Within hybrid DFT (HSE06), the ordered Ga<sub>0.5</sub>Al<sub>0.5</sub>Sb (1 0 0) surface (Pca2<sub>1</sub>) (15.0 Å slab) (remark: doubtful: it includes the strain energy of another functional's geometry) is found to have a surface energy of 0.42 J/m2.
W substituting for Ti in Zr5Ti2N7 (R-3m) (25% W) was studied in SCAN+rVV10, where its density of states within about 0.4 eV of the Fermi level equals 0.360 states/eV per atom.
the CuLaS<sub>2</sub> (1 0 0) surface (Pnma) (7.2 Å slab) was studied in hybrid DFT (HSE06), where its mean distance to the nearest neighbour equals 2.424 Å, its distance between the film's outermost nuclei equals 5.668 Å and its shortest distance between two atoms equals 2.308 Å.
Within hybrid DFT (HSE06), the GeKTe<sub>3</sub> (0 0 1) surface (P-1) (19.6 Å slab) is found to have an electron affinity of 3.46 eV.
Within hybrid DFT (HSE06), a magnesium substitutional on zinc in CdHgTe<sub>4</sub>Zn<sub>2</sub> (Pmm2) (1 in every 8 substituted) (remark: doubtful: it includes the strain energy of another functional's geometry) is found to have a substitution energy of -0.85 eV.
CoIr<sub>2</sub>Mo (I4/mmm) was studied in PBEsol+DMFT, where its largest lasting moment of a d shell in the paramagnet equals 0.592 μB and its largest instantaneous moment of a d shell equals 1.748 μB.
Within AM05, AlRbS<sub>2</sub> (Ama2) is found to have a calculated band gap of 3.34 eV.
the Ca<sub>8</sub>Y (0 0 1) surface (I4/mmm) (5.4 Å slab) was studied in DFT (r2SCAN), where its work function equals 2.63 eV.
the CsGaHg<sub>2</sub>Se<sub>4</sub> (0 0 1) surface (I222) (13.7 Å slab) was studied in DFT-PBEsol, where its surface energy equals 0.13 J/m2.
the ScZn<sub>4</sub>Zr<sub>5</sub> (1 1 0) surface (P4/mmm) (4.6 Å slab) was studied in hybrid DFT (HSE06), where its density of states within about 0.2 eV of the Fermi level equals 0.712 states/eV per atom.
Within hybrid DFT (HSE06), an indium substitutional on tungsten (6-fold site) in a sheet of STeW (1 in every 12 substituted) (remark: doubtful) is found to have an electron affinity of 4.60 eV.
Within DFT (r2SCAN), Pb substituting for Ga (site 2 of 2) in hexagonal Ga2S3 (P61) (1 in 12) is found to have a net spin moment of the cell of 1 μB and a largest spin moment on one atom of 0.238 μB.
AgPdV<sub>2</sub> (C2/m) was studied in DFT (r2SCAN), where its density of states within about 0.4 eV of the Fermi level equals 1.040 states/eV per atom, its shear modulus (Hill average) equals 76.88 GPa, its Young's modulus (Hill average) equals 202.6 GPa, its Poisson's ratio (Hill average) equals 0.318, its longitudinal speed of sound in a polycrystal equals 5.627 km/s and its transverse speed of sound in a polycrystal equals 2.909 km/s.
the MgTe (1 0 0) surface (P4<sub>2</sub>/mnm) (11.6 Å slab) was studied in HSEsol, where its electron affinity equals 3.35 eV.
Sc<sub>8</sub>Te (P-62m) was studied in r²SCAN+D3(BJ)-ATM+SOC, where its density of states within about 0.4 eV of the Fermi level equals 1.036 states/eV per atom.
Within DFT (r2SCAN), a neutral vacancy on the gallium sublattice (3-fold site) in Cu<sub>2</sub>Ga<sub>3</sub>Zr<sub>2</sub> (P2<sub>1</sub>/m) (28-atom cell, chemical potentials of the pure elements) is found to have a formation energy of 2.33 eV.
the Sb<sub>3</sub>Sc<sub>2</sub>Y (1 0 0) surface (I4/mmm) (8.4 Å slab) was studied in DFT (r2SCAN), where its work function equals 4.09 eV.
Within DFT (r2SCAN), SiO2 (P21/c) is found to have a lattice constant a of 8.522 Å, a lattice constant b of 4.939 Å, a lattice constant c of 9.801 Å, a density of 2.336 g/cm³, a mean distance to the nearest neighbour of 1.611 Å and a β of the conventional cell of 124.1 °. Experimentally, SiO2 (hexagonal) has a density of 2650 kg/m³ (298 K).
Within HSEsol, a sheet of BaSeS (Cmcm) (3 layers) is found to have an electron affinity of 3.24 eV.
A freestanding sheet of IScTe (Pmmn) (N = 3 layers) was studied in r²SCAN+D3(BJ), where its ionization energy equals 5.49 eV.
Within DFT (r2SCAN), a nickel substitutional on copper (next to 4 Al and 8 Cu) in Al<sub>4</sub>Cu<sub>5</sub> (I4/mmm) (1 in every 15 substituted) is found to have a substitution energy of -0.72 eV.
Within DFT-PBEsol, Fe<sub>2</sub>MnTi<sub>3</sub> (P4/mmm) is found to have a density of states within about 0.4 eV of the Fermi level of 0.649 states/eV per atom, a spin polarisation near the Fermi level of -18.08 % and a largest spin moment on one atom of 0.504 μB.
Within DFT-PBEsol, a (100) film of PtSi (about 8 Å thick) is found to have a work function of 5.02 eV.
Within DFT-PBEsol, Sc2CrF8 (C2/m) (remark: doubtful) is found to have a hole mass (harmonic mean over directions) of 3.188 m_e.
Within MACE-MPA-0 (machine-learned potential), Cu<sub>2</sub>Mn<sub>4</sub>NiPd<sub>5</sub> (I4/mmm) is found to have a formation energy of -0.17 eV/atom.
Within HSE12s, O<sub>5</sub>Sr<sub>2</sub>Zn<sub>3</sub> (Immm) is found to have a calculated band gap of 2.30 eV.
Ca2ZnNSb (P4/mmm) was studied in DFT (LDA), where its density of states within about 0.4 eV of the Fermi level equals 0.124 states/eV per atom.
gamma-HZr was studied in DFT-PBEsol (remark: doubtful), where its mean Fermi velocity equals 3.166 10⁵ m/s.
Within r²SCAN-L, a silicon substitutional on arsenic in As<sub>2</sub>CaTa (R-3m) (1 in every 14 substituted) is found to have a density of states within about 0.4 eV of the Fermi level of 0.442 states/eV per atom.
A neutral P interstitial in Ga4P3Sb (P3m1) (32-atom cell, from the pure elements) was studied in PBEsol+D3(BJ) (remark: doubtful: it includes the strain energy of another functional's geometry), where its formation energy equals 1.74 eV.
Within DFT (r2SCAN), an arsenic substitutional on selenium (next to 1 Mo and 2 Ti) in a sheet of MoSe<sub>4</sub>Ti (dopant: As, 4.17%) is found to have a height between the outermost atoms of 3.487 Å, a mean distance from the doped site to its 3 nearest neighbours of 2.651 Å and a change in area per atom of -0.712 %.
Within hybrid DFT (HSE06), the HgSSn (11-20) surface (P3m1) (3.9 Å slab) is found to have a calculated smallest direct gap of 1.937 eV.